{"compound": "Zn in place of one Rh atom 0.8 Å below the Si-terminated MnP-type RhSi(011) surface", "system": "axes b < a < c", "method": "rev-vdW-DF2", "height of Zn relative to the top atomic plane of the clean surface [Å]": -0.56, "off-site displacement of Zn [Å]": 0.29, "closest zinc–silicon contact distance [Å]": 2.45, "closest zinc–rhodium contact distance [Å]": 2.73, "atoms-in-molecules (AIM) charge of zinc [e]": 0.27, "greatest distance moved by a host atom [Å]": 0.26}
{"compound": "pristine Ir(111)", "system": "Cl atom (in ClMoO2; bonded to Mo) of the adsorbed product of the step MoO2Cl2 → MoO2Cl* + Cl*, surface coverage 0.98 nm⁻²", "method": "r²SCAN ΔSCF on r²SCAN+rVV10 geometries", "remark": "not checked against measurements; the product may have lower forms", "Cl 2p3/2 binding energy shift relative to Cl bonded to Mo in gas-phase MoO2Cl2 (work function of the adsorbate-free surface added) [eV]": -2.54, "initial-state contribution to the Cl 2p3/2 core-level shift relative to Cl bonded to Mo in gas-phase MoO2Cl2, with the work function of the adsorbate-free surface added [eV]": -0.21, "Cl 2p3/2 final-state shift (screening part only) vs. Mo-bonded Cl in MoO2Cl2(g), after adding the adsorbate-free surface work function [eV]": -2.33}
{"compound": "CH3CHOH adsorbed on Mo(110) precovered with 5.3 Br per nm²", "system": "1.12 nm² cell", "method": "rev-vdW-DF2", "remark": "this method missed its lab check on clean surfaces; the layer rearranges into a higher form than its reference, and a lower one may exist", "ΔE_f (vs. CH4(g), H2O(g), H2(g)) [eV]": 1.58, "shift in adsorption energy vs. the clean surface (positive if weaker) [eV]": 0.59}
{"compound": "a-In–Ga–Zn–O with cation ratio In:Ga:Zn = 3:2:1", "system": "O atom (bonded to 2 In and 1 Zn; 3.56 Å from the defect) at an O vacancy (charge +2; the missing O was bonded to 4 In; nearest metals In at 2.4 Å, In at 2.6 Å, In at 2.6 Å, In at 2.7 Å and Ga at 3.8 Å)", "method": "r2SCAN", "remark": "not checked against measurements; a learned potential made the glass; without the cell's charged background, about 0.2 eV higher per unit of positive charge; with the core hole its sign may differ", "O 1s XPS binding energy shift (initial-state approximation) referenced to the mean of all O sites in the defect-free film [eV]": -0.53, "initial-state O 1s core-level shift (CLS) from the same atom's binding energy in the pristine structure [eV]": 0.14}
{"compound": "amorphous Si3N4 network", "system": "reaction Si-N + HF → Si-F + H-N of one molecule with one Si-N bond, state: product, site: one 1.78 Å bond selected for low TS energy, attacked Si neighbours: 4 N, leaving N neighbours: 3 Si, angles to the bond at N: 116°, 125°", "method": "r²SCAN+rVV10", "remark": "a learned potential made the glass; the attacked bond doesn't fully break", "separation between the Si under attack and the departing N [Å]": 2.08, "internuclear distance r between the attacked silicon and the fluorine of the attacking molecule [Å]": 1.73, "F–H distance (F from the molecule, H the transferred atom) [Å]": 1.94, "leaving N–transferred H separation [Å]": 1.03}
{"compound": "rearranged SO2Br⁺ → SO2 + Br⁺ (gas phase)", "method": "ωB97M-V//ωB97X-D3(BJ)", "remark": "not checked against measurements", "dissociation energy D_0 [eV]": 2.00}
{"compound": "tetragonal perovskite PbTiO3", "system": "Mo_Ti", "method": "HSE06", "remark": "a further charge may be stable", "highest stable defect charge state [e]": 2, "lower limit of the stable charge states [e]": 0.00}
{"compound": "amorphous TiO2", "system": "reaction Ti-O + H2 → Ti-H + H-O of one molecule with one Ti-O bond, at one 1.82 Å bond picked for a low product, with the attacked Ti bonded to 5 O, and the leaving O to 2 Ti at an angle of 146° to the bond", "method": "r²SCAN on r²SCAN+rVV10 geometries", "remark": "barely checked against measurements; a learned potential made the glass; other bonds change too; probably about 0.2 eV too low, to judge by coupled cluster on molecules; the search is unsure in glasses with a metal; reducing the cations instead may be far more favourable; the attacked bond doesn't fully break", "relative TS energy ΔE_TS (w.r.t. the gas-phase reactant and guest-free glass) [eV]": 1.55, "activation energy relative to the molecule's lowest-energy state next to the bond [eV]": 0.74}